Simulation summary

DD-RSH-CAM gives Ta replacing Mg in ZnMgSe2 (P-4m2) (an ordered alloy) a zero-phonon line (ZPL) for electron capture at q = +2 of 2.24 eV, a reorganisation energy λ for electron capture by a centre of charge +2 of 0.38 eV, a mean phonon energy ħω for electron capture at q = +2 of 28 meV, a Huang–Rhys factor (lower bound) for electron capture in the +2 charge state of 13.5, a classical nonradiative multiphonon (NMP) barrier for electron capture in charge state +2 of 2.31 eV and an emission peak energy for radiative electron capture in charge state +2 of 1.86 eV.
r2SCAN with HSE06 band edges predicts that Bi on Se's site in zinc-blende ZnSe (F-43m) (remark: this method missed its lab check on levels) has a ZPL energy for hole capture by the -1 charge state of 1.31 eV, a dFC (hole capture, initial charge state -1) of 0.30 eV, an avg. phonon energy (h⁺ capture at q = -1) of 22 meV, a lower limit on the Huang–Rhys factor for hole capture by a center of charge -1 of 13.5, a ΔEb (classical, nonradiative hole capture, q = -1) of 0.85 eV and an emission FWHM at room temperature for hole capture in charge state -1 of 0.30 eV.
r2SCAN with HSE06 band edges predicts that Au replacing Al in cubic aluminum phosphide has a zero-phonon line (ZPL) for electron capture at q = 0 of 1.16 eV, a reorganisation energy λ for electron capture by a centre of charge 0 of 0.21 eV, a mean phonon energy ħω for electron capture at q = 0 of 40 meV, a Huang–Rhys factor (lower bound) for electron capture in the 0 charge state of 5.3, a classical nonradiative multiphonon (NMP) barrier for electron capture in charge state 0 of 1.03 eV and a FWHM at room temperature of the luminescence from electron capture by a centre of charge 0 of 0.27 eV.
DD-RSH-CAM gives Li on Al's site in GaAl7N8 (Cm) (an ordered alloy, on the 2a site with 4 N neighbours at a mean 1.90 Å) (remark: a lower state may be missing) a zero-phonon line (ZPL) for electron capture at q = -1 of 3.56 eV, a reorganisation energy λ for electron capture by a centre of charge -1 of 0.89 eV, a mean phonon energy ħω for electron capture at q = -1 of 76 meV, a Huang–Rhys factor (lower bound) for electron capture in the -1 charge state of 11.7, a classical nonradiative multiphonon (NMP) barrier for electron capture in charge state -1 of 2.01 eV and an emission peak energy for radiative electron capture in charge state -1 of 2.68 eV.
r2SCAN with HSE06 band edges gives Br on Sb's site in Al8SbAs7 (F-43m) (an ordered alloy) a ZPL energy for hole capture by the 0 charge state of 1.29 eV, a dFC (hole capture, initial charge state 0) of 0.21 eV, an avg. phonon energy (h⁺ capture at q = 0) of 40 meV, a ΔEb (classical, nonradiative hole capture, q = 0) of 1.38 eV and an emission FWHM at room temperature for hole capture in charge state 0 of 0.27 eV.
DD-RSH-CAM gives Pt at an interstitial site in FeSi-type ruthenium monosilicide (remark: an unsure finite-size correction; a lower state may be missing; a charge may not be stable; this method missed its lab check on levels) a zero-phonon line (ZPL) for electron capture at q = 0 of 0.28 eV.
r2SCAN+rVV10 with HSE06 band edges gives Au at an interstitial site in 2H-molybdenum diselenide (remark: a lower state may be missing) a ZPL energy for hole capture by the 0 charge state of 1.05 eV, a dFC (hole capture, initial charge state 0) of 0.22 eV and an emission FWHM at room temperature for hole capture in charge state 0 of 0.25 eV.
DD-RSH-CAM predicts that C replacing O in distorted-rutile niobium dioxide (I4_1/a) (on the 16f site with 3 Nb neighbours at a mean 2.04 Å) (remark: a lower state may be missing; a charge may not be stable) has a ZPL energy for hole capture by the -1 charge state of 0.98 eV, a dFC (hole capture, initial charge state -1) of 0.59 eV, an avg. phonon energy (h⁺ capture at q = -1) of 61 meV, a lower limit on the Huang–Rhys factor for hole capture by a center of charge -1 of 9.7 and a ΔEb (classical, nonradiative hole capture, q = -1) of 0.07 eV.
DFT-HSE06 gives Fe at an interstitial site in ferroelectric lithium tantalate (R3c) (remark: a lower state may be missing; the guest may have taken a host atom's site; this method missed its lab check on levels) a ZPL energy for hole capture by the +2 charge state of 3.07 eV, a dFC (hole capture, initial charge state +2) of 1.06 eV, an avg. phonon energy (h⁺ capture at q = +2) of 70 meV, a lower limit on the Huang–Rhys factor for hole capture by a center of charge +2 of 15.1, a ΔEb (classical, nonradiative hole capture, q = +2) of 0.95 eV and a photoluminescence peak energy for radiative recombination of a valence-band hole with the defect in charge state +2 of 2.01 eV.
DFT-HSE06 gives interstitial Fe in ZrO2 (Pca21) (remark: a lower state may be missing; this method missed its lab check on levels) a ZPL energy for hole capture by the +1 charge state of 3.05 eV, a dFC (hole capture, initial charge state +1) of 0.99 eV, an avg. phonon energy (h⁺ capture at q = +1) of 63 meV, a lower limit on the Huang–Rhys factor for hole capture by a center of charge +1 of 15.7, a ΔEb (classical, nonradiative hole capture, q = +1) of 1.07 eV and a photoluminescence peak energy for radiative recombination of a valence-band hole with the defect in charge state +1 of 2.06 eV.
DD-RSH-CAM gives Pd at an interstitial site in rhombohedral lanthanum aluminate (remark: a lower state may be missing; this method missed its lab check on levels) a ZPL energy for hole capture by the +1 charge state of 3.32 eV, a dFC (hole capture, initial charge state +1) of 1.37 eV, an avg. phonon energy (h⁺ capture at q = +1) of 72 meV, a lower limit on the Huang–Rhys factor for hole capture by a center of charge +1 of 19.1, a ΔEb (classical, nonradiative hole capture, q = +1) of 0.69 eV and a photoluminescence peak energy for radiative recombination of a valence-band hole with the defect in charge state +1 of 1.95 eV.
r2SCAN with HSE06 band edges gives Mn at an interstitial site in zincblende boron phosphide (F-43m) (remark: a lower state may be missing) a ZPL energy for hole capture by the -1 charge state of 1.50 eV, a dFC (hole capture, initial charge state -1) of 0.12 eV, an avg. phonon energy (h⁺ capture at q = -1) of 56 meV, a lower limit on the Huang–Rhys factor for hole capture by a center of charge -1 of 2.2, a ΔEb (classical, nonradiative hole capture, q = -1) of 3.87 eV and an emission FWHM at room temperature for hole capture in charge state -1 of 0.22 eV.
DFT-HSE06 gives Sn replacing Sb in Al4Sb3As (P-43m) (an ordered alloy) (remark: not converged with the cell's size; not checked against measurements) a zero-phonon line (ZPL) for electron capture at q = 0 of 1.06 eV, a reorganisation energy λ for electron capture by a centre of charge 0 of 0.18 eV, a mean phonon energy ħω for electron capture at q = 0 of 33 meV, a Huang–Rhys factor (lower bound) for electron capture in the 0 charge state of 5.5, a classical nonradiative multiphonon (NMP) barrier for electron capture in charge state 0 of 1.10 eV and an emission peak energy for radiative electron capture in charge state 0 of 0.88 eV.
r2SCAN with HSE06 band edges gives Fe at an interstitial site in B-niobium pentoxide (remark: a lower state may be missing) a ZPL energy for hole capture by the +2 charge state of 2.65 eV, a dFC (hole capture, initial charge state +2) of 0.97 eV, an avg. phonon energy (h⁺ capture at q = +2) of 61 meV, a lower limit on the Huang–Rhys factor for hole capture by a center of charge +2 of 15.9, a ΔEb (classical, nonradiative hole capture, q = +2) of 0.73 eV and an emission FWHM at room temperature for hole capture in charge state +2 of 0.63 eV.
r2SCAN+rVV10 with HSE06 band edges predicts that Si replacing Sb in orthorhombic antimony trisulfide (on the 4c site with 5 S neighbours at a mean 2.70 Å) (remark: this method missed its lab check on levels) has a ZPL energy for hole capture by the -1 charge state of 1.19 eV, a dFC (hole capture, initial charge state -1) of 0.63 eV, an avg. phonon energy (h⁺ capture at q = -1) of 29 meV, a lower limit on the Huang–Rhys factor for hole capture by a center of charge -1 of 22.0, a ΔEb (classical, nonradiative hole capture, q = -1) of 0.12 eV and an emission FWHM at room temperature for hole capture in charge state -1 of 0.45 eV.
DFT-HSE06 predicts that As at an interstitial site in Zn4SeS3 (P-43m) (an ordered alloy) (remark: a lower state may be missing; this method missed its lab check on levels) has a zero-phonon line (ZPL) for electron capture at q = +1 of 1.61 eV and a reorganisation energy λ for electron capture by a centre of charge +1 of 1.76 eV.
DFT-HSE06 predicts that Pb replacing Ga in AlGa3P4 (P-43m) (an ordered alloy) (remark: this method missed its lab check on levels) has a ZPL energy for hole capture by the 0 charge state of 1.70 eV, a dFC (hole capture, initial charge state 0) of 0.23 eV, an avg. phonon energy (h⁺ capture at q = 0) of 38 meV, a lower limit on the Huang–Rhys factor for hole capture by a center of charge 0 of 6.1, a ΔEb (classical, nonradiative hole capture, q = 0) of 2.32 eV and a photoluminescence peak energy for radiative recombination of a valence-band hole with the defect in charge state 0 of 1.47 eV.
r2SCAN with HSE06 band edges + a polaron self-interaction correction gives K replacing Al in Al7BN8 (Cm) (an ordered alloy, on the 4b site with 4 N neighbours at a mean 1.90 Å) (remark: a lower state may be missing) a zero-phonon line (ZPL) for electron capture at q = -1 of 2.69 eV, a reorganisation energy λ for electron capture by a centre of charge -1 of 0.79 eV, a mean phonon energy ħω for electron capture at q = -1 of 81 meV, a Huang–Rhys factor (lower bound) for electron capture in the -1 charge state of 9.8, a classical nonradiative multiphonon (NMP) barrier for electron capture in charge state -1 of 1.14 eV and a FWHM at room temperature of the luminescence from electron capture by a centre of charge -1 of 0.62 eV.
DFT-HSE06 predicts that Au replacing Zn in Zn7MgSe8 (F-43m) (an ordered alloy, on the 4b site with 4 Se neighbours at a mean 2.47 Å) (remark: a charge may not be stable) has a zero-phonon line (ZPL) for electron capture at q = 0 of 1.62 eV, a reorganisation energy λ for electron capture by a centre of charge 0 of 0.21 eV, a mean phonon energy ħω for electron capture at q = 0 of 24 meV, a Huang–Rhys factor (lower bound) for electron capture in the 0 charge state of 8.6, a classical nonradiative multiphonon (NMP) barrier for electron capture in charge state 0 of 2.42 eV and an emission peak energy for radiative electron capture in charge state 0 of 1.42 eV.
DD-RSH-CAM predicts that Cu on Hf's site in 1T-HfS2 (P-3m1) (remark: a lower state may be missing; a charge may not be stable; this method missed its lab check on levels) has a zero-phonon line (ZPL) for electron capture at q = -1 of 1.60 eV, a reorganisation energy λ for electron capture by a centre of charge -1 of 0.40 eV, a mean phonon energy ħω for electron capture at q = -1 of 26 meV, a Huang–Rhys factor (lower bound) for electron capture in the -1 charge state of 15.5, a classical nonradiative multiphonon (NMP) barrier for electron capture in charge state -1 of 0.91 eV and an emission peak energy for radiative electron capture in charge state -1 of 1.20 eV.
DFT-HSE06 gives Mo replacing Ba in rhombohedral barium titanate a zero-phonon line (ZPL) for electron capture at q = +4 of 2.19 eV, a reorganisation energy λ for electron capture by a centre of charge +4 of 1.04 eV, a mean phonon energy ħω for electron capture at q = +4 of 82 meV, a Huang–Rhys factor (lower bound) for electron capture in the +4 charge state of 12.8, a classical nonradiative multiphonon (NMP) barrier for electron capture in charge state +4 of 0.31 eV and an emission peak energy for radiative electron capture in charge state +4 of 1.14 eV.
DD-RSH-CAM gives Ti at an interstitial site in CdMg3Te4 (P-43m) (an ordered alloy) (remark: a lower state may be missing; this method missed its lab check on levels) a ZPL energy for hole capture by the +1 charge state of 2.02 eV, a dFC (hole capture, initial charge state +1) of 0.28 eV, an avg. phonon energy (h⁺ capture at q = +1) of 26 meV, a lower limit on the Huang–Rhys factor for hole capture by a center of charge +1 of 10.5, a ΔEb (classical, nonradiative hole capture, q = +1) of 2.73 eV and a photoluminescence peak energy for radiative recombination of a valence-band hole with the defect in charge state +1 of 1.74 eV.
DD-RSH-CAM gives Ta replacing Al in magnesium aluminate spinel (Fd-3m) a ZPL energy for hole capture by the +1 charge state of 5.41 eV, a dFC (hole capture, initial charge state +1) of 1.36 eV, an avg. phonon energy (h⁺ capture at q = +1) of 85 meV, a lower limit on the Huang–Rhys factor for hole capture by a center of charge +1 of 16.1, a ΔEb (classical, nonradiative hole capture, q = +1) of 3.01 eV and a photoluminescence peak energy for radiative recombination of a valence-band hole with the defect in charge state +1 of 4.05 eV.
DD-RSH-CAM predicts that Cr at an interstitial site in trigonal tellurium (remark: an unsure finite-size correction; a lower state may be missing; a charge may not be stable; this method missed its lab check on levels) has a zero-phonon line (ZPL) for electron capture at q = +2 of 0.26 eV.
r2SCAN+rVV10 with HSE06 band edges predicts that Pt at an interstitial site in monoclinic arsenic telluride (remark: a lower state may be missing; this method missed its lab check on levels) has a zero-phonon line (ZPL) for electron capture at q = +2 of 0.43 eV.
DFT-HSE06 predicts that Pd replacing Si in hafnon (hafnium silicate) has a ZPL energy for hole capture by the -2 charge state of 3.68 eV, a dFC (hole capture, initial charge state -2) of 1.03 eV, an avg. phonon energy (h⁺ capture at q = -2) of 69 meV, a lower limit on the Huang–Rhys factor for hole capture by a center of charge -2 of 14.8, a ΔEb (classical, nonradiative hole capture, q = -2) of 1.72 eV and a photoluminescence peak energy for radiative recombination of a valence-band hole with the defect in charge state -2 of 2.66 eV.
DFT-HSE06 gives interstitial Ni in cubic Y2O3 (Ia-3) (remark: a lower state may be missing; this method missed its lab check on levels) a zero-phonon line (ZPL) for electron capture at q = +2 of 2.84 eV, a reorganisation energy λ for electron capture by a centre of charge +2 of 1.49 eV, an emission peak energy for radiative electron capture in charge state +2 of 1.35 eV and a FWHM at room temperature of the luminescence from electron capture by a centre of charge +2 of 0.75 eV.
DD-RSH-CAM predicts that C replacing S in zincblende zinc sulfide (F-43m) (remark: a charge may not be stable) has a zero-phonon line (ZPL) for electron capture at q = 0 of 2.51 eV, a reorganisation energy λ for electron capture by a centre of charge 0 of 0.68 eV, a mean phonon energy ħω for electron capture at q = 0 of 26 meV, a Huang–Rhys factor (lower bound) for electron capture in the 0 charge state of 25.9, a classical nonradiative multiphonon (NMP) barrier for electron capture in charge state 0 of 1.25 eV and an emission peak energy for radiative electron capture in charge state 0 of 1.84 eV.
DFT-HSE06 gives Sb on Ga's site in GaAl3P4 (P-43m) (an ordered alloy) a ZPL energy for hole capture by the +1 charge state of 1.18 eV, a dFC (hole capture, initial charge state +1) of 0.25 eV, an avg. phonon energy (h⁺ capture at q = +1) of 41 meV, a lower limit on the Huang–Rhys factor for hole capture by a center of charge +1 of 6.1, a ΔEb (classical, nonradiative hole capture, q = +1) of 0.86 eV and a photoluminescence peak energy for radiative recombination of a valence-band hole with the defect in charge state +1 of 0.93 eV.
r2SCAN with HSE06 band edges gives Au at an interstitial site in yttrium aluminum garnet (YAG) (remark: a lower state may be missing; an unsure finite-size correction) a zero-phonon line (ZPL) for electron capture at q = +3 of 4.54 eV, a reorganisation energy λ for electron capture by a centre of charge +3 of 1.84 eV, a mean phonon energy ħω for electron capture at q = +3 of 62 meV, a classical nonradiative multiphonon (NMP) barrier for electron capture in charge state +3 of 0.99 eV and a FWHM at room temperature of the luminescence from electron capture by a centre of charge +3 of 0.87 eV.
r2SCAN with HSE06 band edges gives vanadium replacing Nb in rhombohedral lithium niobate (R3c) (remark: a charge may not be stable; this method missed its lab check on levels) a ZPL energy for hole capture by the -1 charge state of 3.54 eV, a dFC (hole capture, initial charge state -1) of 1.10 eV, an avg. phonon energy (h⁺ capture at q = -1) of 74 meV, a lower limit on the Huang–Rhys factor for hole capture by a center of charge -1 of 14.7, a ΔEb (classical, nonradiative hole capture, q = -1) of 1.37 eV and an emission FWHM at room temperature for hole capture in charge state -1 of 0.71 eV.
DFT-HSE06 gives Pd replacing Si in silicon carbodiimide nitride (Aea2) a ZPL energy for hole capture by the -2 charge state of 3.02 eV, a dFC (hole capture, initial charge state -2) of 0.72 eV, an avg. phonon energy (h⁺ capture at q = -2) of 96 meV, a ΔEb (classical, nonradiative hole capture, q = -2) of 1.84 eV, a photoluminescence peak energy for radiative recombination of a valence-band hole with the defect in charge state -2 of 2.30 eV and an emission FWHM at room temperature for hole capture in charge state -2 of 0.64 eV.